Computed values

When Ni3RuSi8 [Pm-3m] is calculated with PBEsol, the DOS near EF (about ±0.4 eV) is 0.215 states/eV per atom.
We ran RPBE on Sb at the S position (next to 3 Cr and 1 Cu) in AlCr4CuS8 [I-4m2] (1 in 16) and found that its total magnetic moment per cell is 22.99 μB and its highest spin magnetic moment among all atomic sites is 2.772 μB.
We ran PBEsol on the (010) facet of ordered TaW0.5Mo1.5 [Amm2] (9.2 Å film) and found that its work function φ is 4.7 eV.
We ran SevenNet-0 (machine-learned potential) on Al2GaIn2P5 [R3m] (remark: without LO-TO splitting) and found that its top zone-centre optical mode is 408 cm⁻¹.
We ran r2SCAN on the (010) surface of Sc3AlN4 [C2/m] (6.2 Å film) (remark: doubtful: the cells may differ in a second way, such as a distortion that only some of them made, so their differences needn't come from the stated change) and found that its conduction band minimum below the vacuum level is 2.2 eV.
When the (11-20) surface of B2NP [R3m] (8.7 Å film) is calculated with vdW-DF (remark: doubtful: it includes the strain energy of another functional's geometry), the surface energy per unit area is 0.4 J/m2.
We ran PBEsol on the (110) surface of half-Heusler LiCdAs [F-43m] (11.2 Å film) and found that its conduction band minimum below the vacuum level is 3.9 eV.
When CaF2HfO2 [R3m] is calculated with SevenNet-l3i5 (machine-learned potential), the formation enthalpy is -3.5 eV atom⁻¹.
We ran PBE on the (010) surface of MoAl2 [Cmmm] (12.1 Å film) and found that its DOS near EF (about ±0.2 eV) is 0.930 states/eV per atom.
We ran r2SCAN on the (100) surface of Ti2SiGe3 [C2] (6.5 Å film) and found that its work function φ is 4.3 eV.
When Al at the Fe position in Co2FeNi [P4/mmm] (25% Al) is calculated with WC, the DOS near EF (about ±0.4 eV) is 1.000 states/eV per atom, the spin polarisation of the electronic states near the Fermi level is -51.98 %, the total magnetic moment per cell is 21.61 μB and the highest spin magnetic moment among all atomic sites is 2.557 μB.
When the (10-10) surface of dhcp Al [P63/mmc] (7.4 Å film) is calculated with PBE, the work function φ is 4.1 eV. In the lab, Al (fcc, Fm-3m) shows a work function of 4.08 eV.